At the r²SCAN+rVV10 level, one Sb atom on suspended single-layer 1H-WSe2 with one O substituting for Se on the upper side (initial adsorption site, atom arriving from below) shows a Bader charge of Sb of 0.05 e, a Hirshfeld spin population of Sb, N↑ − N↓ of 2.71 μ_B, a M_tot of 3 μ_B and a minimum Sb–Se distance of 3.65 Å.
At the DFT-r2SCAN level, Sb interstitial in a-SiO2 (charge +2 e, most stable site in each amorphous cell, cell-averaged) (remark: a learned potential made the glass) shows a Bader charge of Sb of 1.48 e and a M_tot of 1 μ_B.
According to DFT-r2SCAN, Sb on N's site at the I1 stacking fault on (0001) in gallium nitride GaN (space group P6_3mc, no. 186) (charge state 0) has a Q_Bader(Sb), site nearest the fault plane of -0.69 e, a distance between antimony and its closest atom, for Sb on the site nearest the fault plane of 2.369 Å, a QTAIM charge of Sb at a site remote from the fault of -0.71 e, a distance between Sb and its closest neighboring atom, far from the fault of 2.369 Å and a relaxation volume at a bulk-like site far from the fault plane of 24.5 Å3.
At the DFT-r2SCAN level, a single Sb atom inserted into an organosilicate glass network (SiCOH) with a 2:3 ratio of methyl groups to Si atoms (charge +1 e, most stable site in each amorphous cell, cell-averaged) (remark: the glass is a bond-switching model) shows a Bader charge of Sb of 1.40 e and a M_tot of 0 μ_B.
At the DFT-r2SCAN level, the Sb(Hf) defect in hafnium zirconium oxide HfZrO4 (space group Pc, no. 7) (polar orthorhombic phase, Hf and Zr in alternate (001) planes, charge -1, atom: Sb with 7 O at 2.07 to 2.63 Å, part of the defect) shows a QTAIM atomic charge of Sb in the ground state of 2.07 e.
According to r²SCAN (VASP), Sb on Ga's site at the antiphase boundary on (110) in gallium phosphide GaP (space group F-43m, no. 216) (after in-plane rigid-body translation from the ideal configuration, in the 0 charge state) has a Q_Bader(Sb), site nearest the fault plane of 0.4 e, a d_min(Sb–P) at the site closest to the fault plane of 2.527 Å, a Sb off-site displacement (site nearest the fault plane) of 0.31 Å, a QTAIM charge of Sb at a site remote from the fault of 0.8 e, a d_min(Sb–P) far from the fault of 2.603 Å and a distance of the Sb atom from its ideal site in the bulk-like region far from the fault of 0.26 Å.
At the r²SCAN (VASP) level, Sb on Si's site at the quadruple Shockley stacking fault (4,4) on (0001) in SiC (space group P6_3mc, no. 186) (4H stacking, Zhdanov indices ordered towards the Si face, total charge +1 e) shows a Q_Bader(Sb), site nearest the fault plane of 1.7 e, a d_min(Sb–C) at the site closest to the fault plane of 2.062 Å, a Sb off-site displacement (site nearest the fault plane) of 0.00 Å, a QTAIM charge of Sb at a site remote from the fault of 1.7 e, a d_min(Sb–C) far from the fault of 2.062 Å and a distance of the Sb atom from its ideal site in the bulk-like region far from the fault of 0.00 Å.
At the r²SCAN+rVV10 level, one Sb atom on a free-standing trigonal-prismatic (1H) WS2 monolayer missing two adjacent S atoms from its upper face (initial adsorption site, atom arriving from below) shows a Bader charge of Sb of 0.34 e, a Hirshfeld spin population of Sb, N↑ − N↓ of 1.25 μ_B, a M_tot of 1 μ_B and a minimum Sb–S distance of 2.43 Å.